Calculated properties

CaGeTe$_{2}$ in Pm / DD-PBE0 / theoretical electronic band gap: 1.2 eV
CuY$_{2}$Mg in P4/mmm / HISS / theoretical electronic band gap: 0.0 eV
Mg$_{4}$Cl$_{3}$FAt$_{4}$ in I$\bar{4}$2m / HSE06+D3 / theoretical electronic band gap: 2.2 eV
VAlO$_{4}$ in F$\bar{4}$3m, under 4.5 GPa / DFT-LDA / theoretical electronic band gap: 3.6 eV